Calculated properties

Within r2SCAN, the (210) HfMoZn4 surface (No. 216) is found to have a surface energy γ of 2.08 J/m2. Within derived from Berry phases for the Born charges (r2SCAN+U), β-VTeO4 (P21/c) is found to have a maximum principal value of the vanadium Born effective charge tensor of 4.38 e. Within HSE06 with spin-orbit coupling, KLiSO4 (No. 33) is found to have a calculated band gap Eg of 7.35 eV. the (001) LaMg2Ga4 surface (No. 71) was studied in r2SCAN, where its surface energy γ equals 0.80 J/m2. The (331) surface of ZrRhSb (F-43m) was studied in r2SCAN (remark: may be polar), where its surface energy γ equals 1.88 J/m2. Within r2SCAN+rVV10, Ba4Sn9Bi3 (No. 194) is found to have a ratio of the second-largest to the largest principal plasma energy of 0.56, an α_sol (flat surface) of 36 %, a light transmittance τv of a layer of thickness 10 nm under daylight illumination of 25 %, a localized surface plasmon resonance quality factor −ε1/ε2 at 1550 nm of 0.76, an optical reflectivity at a wavelength of 1550 nm of 73 % and a reflectance difference between polarizations at 1550 nm of 26 points. SrPt3O6 (No. 65) was studied in r2SCAN, where its shear modulus μ equals 65 GPa and its elastic modulus equals 176 GPa. Within r2SCAN, ordered Hg0.2Cd0.8Te (No. 160) is found to have a heat of formation of -0.50 eV/atom. Within HSE06, Ba2TeF2 (No. 139) is found to have a calculated band gap Eg of 3.17 eV. Within r2SCAN, eta-W6Fe6C is found to have a shear modulus μ of 134 GPa and an elastic modulus of 345 GPa. Within G₀W₀@r2SCAN, ordered Mg0.75Zn0.25Te (No. 121) is found to have a one-shot GW gap Eg to which the spectrum is adjusted of 3.67 eV and a calculated Eg^QP (G₀W₀) of 3.67 eV. the (111) Sr3GeO5 surface (No. 130) was studied in r2SCAN, where its surface energy γ equals 1.09 J/m2. Hf3O (No. 167) was studied in r2SCAN, where its volumetric mass density equals 13.43 g cm⁻³, its formation energy ΔEcp relative to the most competing phases equals 0 meV per atom and its electronic DOS g(EF) equals 0.25 per eV per atom. AgHg2GaS4 (No. 121) was studied in r2SCAN, where its net spin moment equals 0.00 μ_B/atom. Within r2SCAN, CdGeAsP (No. 24) is found to have a volumetric mass density of 5.07 g cm⁻³, a formation energy ΔEcp relative to the most competing phases of 5 meV per atom and a cohesive energy of 2.95 eV/atom. Sr2ZnIrO6 (No. 87) was studied in Meep, on r2SCAN with the gap of HSE06, where its wire-grid extinction ratio (ER) at λ = 248 nm equals 5.9 dB and its wire-grid transmission for the passed polarisation at 248 nm equals 67 %. LiBa4Ag3 (Pmm2) was studied in r2SCAN, where its electrical resistivity due to phonon scattering at 300 K in the direction of highest conductivity (r²SCAN plus any spin-orbit coupling correction) equals 38.29 uOhm cm. The (10-10) surface of ThSi2 (P6/mmm) was studied in r2SCAN, where its surface energy γ equals 0.98 J/m2. Within AMSET without the carriers' screening of phonons (r2SCAN's bands fitted to HSE06's, with spin-orbit coupling), Bi3SbSe6 (No. 11) is found to have an electron mobility at 600 K (AMSET) of 16 cm2/V·s, an AMSET power factor at 600 K and optimal electron doping of 4.5 μW/(cm K²), a thermoelectric power from AMSET for 10¹⁹ electrons/cm³ at 600 K of -328 μV K⁻¹, a maximum figure of merit zT under electron doping at 600 K using an assumed lattice thermal conductivity of 0.24, an AMSET electron mobility along the second-best axis at 600 K of 13 cm2/V·s and a polar optical phonon scattering rate of electrons in the pure crystal at 600 K of 194.6 per ps. Cu2ZnSiSe2S2 (C2) was studied in the Bethe-Salpeter equation for an X-ray absorption spectrum (on r2SCAN's bands), where its Bethe–Salpeter S 1s photoabsorption cross section at the lowest-energy peak equals 0.21 Mb. Bi4O4Se3 (No. 38) was studied in HSE06, where its calculated band gap Eg equals 1.23 eV. Nb2SnB (No. 194) was studied in r2SCAN+rVV10, where its volumetric mass density equals 8.04 g cm⁻³, its formation energy ΔEcp relative to the most competing phases equals 34 meV per atom, its cohesive energy equals 6.33 eV/atom and its electronic DOS g(EF) equals 0.50 per eV per atom. Within derived from AMSET without the carriers' screening of phonons (r2SCAN's bands fitted to HSE06's, with spin-orbit coupling), and from the phonons' Boltzmann equation (r2SCAN), NbCoSn half-Heusler is found to have a peak n-type ZT at 600 K with the lattice thermal conductivity scaled from 300 K of 0.237. Within r2SCAN, the (001) Hf2TiC2 surface (No. 12) is found to have a work function of 2.81 eV.